* AuAl2 (Fm-3m), Br trapped at a vacancy of Au, Br next to 8 Al: PBEsol on rescaled r2SCAN geometries (remark: not checked against measurements; the lowest interstitial has a host atom off its site, which may take a high barrier to reach; in the undisturbed crystal it would dissolve less, bind to vacancies much more strongly and perhaps move faster) Eb of interstitial Br to the vacancy (no ZPE, Eb > 0 for attraction) 2.87 eV, zero-point-corrected vacancy binding energy E_bind of interstitial Br (ZPE from r2SCAN, positive when binding is favorable) 2.88 eV
* clean Ru(0001) surface, band of the antisymmetric deformation of CH3 bonded to three Ru (2 modes per cell) at the reacting site after the step AlMe2(OiPr) → AlMe(OiPr)* + Me*, in-plane cell area of 1.0 nm²: rev-vdW-DF2 (remark: such values missed their lab check in r2SCAN+rVV10; the product may have lower forms) intensity-weighted harmonic frequency ΣI_iω_i/ΣI_i 1268 1/cm
* OH-terminated amorphous Ta2O5 (4.7 OH/nm²), reaction O-H* + O-Ta(NMe2)4* → (O)2Ta(NMe2)3* + HNMe2 (later ligand exchange; following O-H* + Ta(NMe2)5 → O-Ta(NMe2)4* + HNMe2; the grafted Ta is bonded to one O and one OH of the surface), A = 1.27 nm² per surface cell: r2SCAN+rVV10 (remark: one patch of a glass that a learned potential made) ΔZPE‡ from the initial state of the path -0.02 eV, zero-point energy correction to the reaction energy to the separated products -0.02 eV
* clean Pt(111) surface, C atom (in C6H5CoO; bonded to H, 2 C and Co; one of 5 alike) of the adsorbed product of the step CoCp(CO)2 → Co(C5H5)(CO)* + CO*, areal coverage of 0.94 per square nanometer: RPBE ΔSCF on r2SCAN+rVV10 geometries (remark: its lab check passed, but had no case like this; not fully relaxed in its magnetic state; the product may have lower forms) C 1s binding energy (referenced to the Fermi level, calibrated to one measured line) 284.08 eV
* wet-chemical oxidation of the Si-Ge bond in SiGe (Si(GeH3)2(OH)-GeH3 cluster) by F⁻-containing aqueous H2O2, 3 extra waters included explicitly, relative to the preassociated etchant at 1 M, multistep oxidation path: PBE0-D3(BJ)/SMD//B3LYP-D4 (remark: this method missed its lab check; ωB97M-V's barriers for Ge and SiGe are far above those from measured etch rates) ΔG‡ at 25 °C (maximum rise in G from the reactants or any prior minimum) 70.2 kJ mol⁻¹, log10(k_Eyring/s⁻¹) per bond at 25 °C with 1 mol/L pre-associated etchant 0.5
* α-calcium fluoride, Na atom occupying a Ca lattice site paired with an Y atom occupying a Ca lattice site, charge 0, atom: F with 1 Y at 2.23 Å, 2 Ca at 2.36 to 2.37 Å and 1 Na at 2.52 Å, 2.2 Å from the defect: PBEsol ΔSCF on r2SCAN geometries (remark: such values missed their lab check, which had only other elements) EB(F 1s) − EB(F 1s, perfect crystal) 0.19 eV
* zb-AlN:Mg,Ge with Mg on 25% and Ge on 25% of cation sites, fully relaxed, single Al24Mg12Ge12N48 SQS: GGA-PBEsol (remark: the same calculation in HSE06 missed its lab check) computed energy band gap (counting any defect levels) 1.7 eV
* W substituting for Ru at the Σ7 (321)[-111] symmetric tilt grain boundary in CsCl-type RuAl, one solute atom per 1.00 nm²: GGA-PBEsol (remark: not checked against measurements) E_seg at the most stable segregation site, relative to a substitutional site in bulk RuAl (negative if bound) -0.62 eV
* W(CO)6/H2 process for W, W(CO)6(g) + 12 H2(g) → W(s) + 3 C2H4(g) + 6 H2O(g): ωB97M-V with measured sublimation enthalpies (remark: this method missed its lab check) ΔHr at 298 K -4.59 eV
* Ga2O3 glass, reaction Ga-O + H2 → Ga-H + H-O of one molecule with one Ga-O bond, one site chosen for a low-lying TS, d(Ga–O) = 1.79 Å, ∠Ga–O–Ga = 103°, 4 O on the attacked Ga, 2 Ga on the leaving O: PBE0-D3(BJ) on r2SCAN+rVV10 geometries (remark: a learned potential made the glass; reducing the cations instead may be far more favourable) computed band gap Eg at Γ for the transition structure 4.66 eV, computed Eg(Γ) of the product cell 4.34 eV
* amorphous indium zinc oxide with an atomic In:Zn ratio of 1:2, Zn atom (bonded to 4 O; to 5 O without the defect; 3.29 Å from the defect) at an O vacancy holding two H (charge 0; as two H on metals; the missing O was bonded to 1 In and 3 Zn; nearest metals Zn at 1.9 Å, Zn at 2.0 Å, In at 2.1 Å, Zn at 2.7 Å and Zn at 2.9 Å): HSE06 on r2SCAN geometries (remark: such values missed their lab check; a learned potential made the glass) ⁶⁷Zn NQCC (C_Q) 20.1 MHz
* H-terminated Si(111) (apart from the reaction site), band of the symmetric Si-H stretch of SiH3 bonded to Si (one mode per cell) at the reacting site after the step Si2H6(g) → Si2H5* + H* (at two neighbouring top atoms (bare Si and bare Si)), in-plane cell area of 1.2 nm²: rev-vdW-DF2 (remark: the product may have lower forms) harmonic vibrational wavenumber ν̃ 2134 1/cm
* SiC (F-43m), Be on Si's site at the Si core of the Lomer edge dislocation, Burgers vector 1/2⟨110⟩, line along ⟨110⟩, glide plane (001), core structure: 5/7 ring, one defect per 12.3 Å of line: r2SCAN meta-GGA (remark: the crystal between the cell's cores is strongly sheared) shortest interatomic distance to Be at the core in charge state 0 1.70 angstrom, q_Löwdin(Be) at the dislocation core, defect charge q = 0 1.48 e, distance from the dislocation core center to the most stable site, q = 0 2.8 angstrom, ΔV/V (Voronoi) of its most favorable site in the clean core (q = 0) 13.5 %
* c-C(CH3)CH2CH2CH2CH on HfN(100) with mixed Hf/N termination: optB88-vdW//rev-vdW-DF2 (remark: the same calculation in rev-vdW-DF2 missed its lab check on binding energies) harmonic Gibbs free energy of adsorption at 10 Pa and 200 °C 0.05 eV, harmonic Gibbs free energy of adsorption at 10 Pa and 300 °C 0.33 eV, harmonic Gibbs free energy of adsorption at 10 Pa and 400 °C 0.61 eV
* β-Si3N4(0001) with 6.0 OH and 6.0 NH per nm², surface O atom (bonded to H and Si, and to Ga of the adsorbate; accepting an H bond from N, donating an H bond to N; 0.1 Å below the adsorbate-free surface's top heavy atom) beside intact adsorbed GaMe3, coverage 0.67 per nm²: r2SCAN ΔSCF on r2SCAN+rVV10 geometries (remark: its lab check passed, but had no case like this; the surface is metastable, as it has a lower form) O 1s binding energy (referenced to the vacuum level of the adsorbate-free surface, calibrated to one measured line) 538.10 eV
* MgSiO3 glass, reaction Mg-O + NH3 → Mg-NH2 + H-O of one molecule with one Mg-O bond, bond length 1.88 Å, site chosen for a low product, attacked atom Mg (4 O), leaving atom O (1 Si, 2 Mg, at 118° and 119° to the bond): r2SCAN+rVV10 (remark: a learned potential made the glass; other bonds change too; the attacked bond doesn't fully break) ZPE of the transition state minus that of the free gas and the empty glass -0.04 eV, ZPE-corrected minus uncorrected reaction energy (both measured from the free gas and the empty glass) 0.07 eV
* trichromium silicide (Cr3Si) (No. 223), silicon atoms randomly occupying chromium lattice sites, Mott two-current model, 6.2 in every 100 lattice sites, equivalent to 8% of Cr sites, spins initialized ferromagnetically, lattice vibrations neglected, direction-averaged: LDA + Kubo-Greenwood on PBEsol geometries (remark: spin mixing could raise it) residual electrical resistivity 74.6 micro-ohm cm, ρ_res/c (c = defect concentration) 12 μΩ cm per % of sites
* h-BN (P63/mmc), N on B's site, net spin 0 μB at charge 0 and 1 μB at charge -1: DD-r2SCAN (remark: a lower electronic state was found; the same atoms are lower as another defect; such values missed their lab check) E(q = 0, Req of q = -1) − E(q = 0, Req of q = 0) 2.54 eV
* amorphous In-Ga oxide (In:Ga = 2:1), In atom (bonded to 6 O at 2.09 to 2.39 Å), defect-free, quenched sample 7: LAK on r2SCAN geometries (remark: such values missed their lab check, which had only other elements; a learned potential made the glass) ¹¹⁵In NQCC (C_Q) 92 MHz
* gaseous Cu(OMe), name: methoxocopper: binary-encounter-Bethe (BEB) theory on G0W0 levels//ωB97X-D3(BJ) (remark: not checked against measurements) electron-impact TICS at 70 eV 9.15 Å², electron-impact TICS at 100 eV 9.38 Å², electron-impact TICS at 200 eV 8.37 Å², electron-impact TICS at 500 eV 5.61 Å², electron-impact TICS at 1000 eV 3.63 Å²
* N2 interstitial in amorphous In-Ga oxide with a cation ratio of In:Ga = 1:2: HSE06 (relaxed in HSE06) (remark: a learned potential made the glass; not checked against measurements; a lower hop is often missed; one hop doesn't show how mobile it is) standard deviation σ over sites neighbouring voids of the smallest energy barrier for N2 to reach another site in one jump in the 0 charge state 0.70 eV
* RuO2 (P42/mnm), rutile-type structure, in shear on (001) along [010], other stresses relaxed: r2SCAN meta-GGA volumetric strain at a shear strain of 1.4% 0.0 %, volumetric strain at a shear strain of 3.5% 0.0 %, volumetric strain at a shear strain of 7% -0.1 %, volumetric strain at a shear strain of 10.5% -0.3 %, volumetric strain at a shear strain of 14% -0.7 %, volumetric strain at a shear strain of 17.5% -1.3 %
* Ta5N6 (No. 193), Co in an interstitial position: r2SCAN meta-GGA (remark: not checked against measurements; the ideal crystal is unstable in this method) dissolution energy of Co, referenced to bulk Co 2.28 eV
* alpha-alumina, Rh atom occupying an Al lattice site, charge -2, spin 1, about C3 symmetry, nucleus: O with 4 Al at 1.80 to 2.08 Å, 4.25 Å from the atom with the most spin, mean of 3 alike: PBEsol on HSE06 geometries (remark: the sign means little, as η is near 1) ¹⁷O nuclear quadrupole coupling e²Qq/h -2.08 MHz
* IrF6 on NH-precovered Ir(211) (7.3 NH/nm²), in-plane cell area 1.09 nm²: rev-vdW-DF2 (remark: this method missed its lab check on clean surfaces; includes a transfer of charge that depends on the cell, and is probably overstated) adsorption energy E_ads (negative = bound) -3.20 eV
* wurtzite gallium nitride (No. 186), B atom occupying a Ga lattice site paired with Be in an interstitial position, charge +1, spin 1/2, about Cs symmetry, nucleus: Ga with 4 N at 1.91 to 2.11 Å and 1 Be at 2.54 Å, 3.45 Å from the atom with the most spin, mean of 2 alike: r2SCAN on HSE06 geometries (remark: this charge is never the stable one; the isotropic part lacks core polarization; in a test radical the isotropic part was over 25% off the all-electron value) isotropic hyperfine parameter a(⁶⁹Ga) 35.2 MHz, ⁶⁹Ga anisotropic hyperfine parameter b (A∥ = a + 2b) 1.99 MHz
* C2H4 adsorbed on the hydroxylated (-111) surface of monoclinic HfO2 carrying 2.3 terminal OH, 2.3 bridging OH and 2.3 H2O per nm², adsorbed without dissociation, 0.76/nm²: RPBE-D3//r2SCAN+rVV10 (remark: not checked against measurements) adsorption energy (negative if bound) -0.40 eV
* interstitial oxygen near the SiO2/Si(110) heterointerface, depth 5.7 Å in a-SiO2 from interface 2, q = 0: 1 H and 1 O neighbours, q = -2: 1 H and 1 Si neighbours: HSE06 hybrid DFT (remark: one site in one model; the defect moves or rebonds away from this site) total spin magnetic moment (q = 0) 0.00 Bohr magnetons, shortest bond distance from the O atom, to a neighbouring H, charge state 0 0.965 angstrom, q_IAO(O), charge state 0 -0.40 e
* Nb2N (P-31m), Cl migration by the interstitial mechanism, at rest Cl takes a site of N and pushes that atom out, in the fastest direction, within the (001) plane, under 1 bar each of HCl and H2, as if the solution stayed dilute and no compound formed: RPBE + harmonic transition-state theory on rescaled r2SCAN geometries and vibrations (remark: not checked against measurements; the lowest interstitial has a host atom off its site, which may take a high barrier to reach; in the undisturbed crystal it would dissolve less, bind to vacancies more strongly and perhaps move faster; the small cell strains the saddle, raising its energy; reaching this path from the most stable site may cost more) base-10 logarithm of the permeability in atoms per meter per second at 100 °C -66.0, base-10 logarithm of the permeability in atoms per meter per second at 400 °C -29.3, base-10 logarithm of the permeability in atoms per meter per second at 800 °C -12.2
* Sn interstitial in a-Ta40W35Si25, largest interstitial voids as initial sites, relaxed, arithmetic mean over sites: RPBE on r2SCAN geometries (remark: the same calculation in r2SCAN missed its lab check; a learned potential made the glass; an estimate, as the glass settled further at some sites; single hops understate the barrier to diffusion) solution energy at the easiest hop's saddle against bulk Sn 3.66 eV
* gaseous Sr(C14H23)2(thf) (C14H23 has SMILES CC(C)c1cc(C(C)C)c(C(C)C)[cH-]1), from the solid, SG C2/c, 2 formula units in the primitive cell: rev-vdW-DF2 lowest vibrational frequency in the harmonic approximation 19 1/cm
* aqueous [Hf(C6H4O2)(OH)(H2O)4]⁺ ion, pentagonal bipyramidal, singlet, ligand bound by 2 phenolic O; ligand, in any protonation state: catecholate: B3LYP-D4/C-PCM with no outer waters O-H bond distance (most positive H) 0.971 angstrom, zero-point energy 515.5 kJ mol⁻¹, number of atoms coordinated to Hf 7